Crystal, Symmetry, System, Method, Remark, Result
Sn2Si3C3, Pm, biaxially strained by -0.5% in the (100) plane, PET-MAD-S 1.6 (machine-learned potential), -, average volume per atom 16 Å³ per atom
HfAuCuAl, F-43m, -, r2SCAN+SOC, -, enthalpy of formation -0.4 eV/atom
intermetallic Zr2TaIn, P4/mmm, -, HSE06 hybrid DFT, without LO-TO splitting, highest Γ-point phonon frequency 191 1/cm
Pt2Si, Immm, -, HSE06 hybrid DFT, -, calculated band gap Eg 0.0 eV
GaCu2SbSe4, I-42m, -, DFT-LDA, -, average volume per atom 23 Å³ per atom
intermetallic Au2AgIn2Sn, P-4m2, -, GGA-PBEsol, -, "basal-plane ρλ 11.77 10⁻¹⁶ Ω m²; bulk resistivity × MFP, c direction 16.11 10⁻¹⁶ Ω m²; ν (Hill average) 0.416; longitudinal sound speed in the polycrystalline material 3.113 km/s; isotropic aggregate VS 1.179 km/s; Debye characteristic temperature from elastic data 140.7 K"
intermetallic Pd2AgAl, P4/mmm, -, PET-OMat-S (machine-learned potential), -, average volume per atom 15 Å³ per atom
Zn4SnTe5, R-3m, -, rev-vdW-DF2, -, average volume per atom 26 Å³ per atom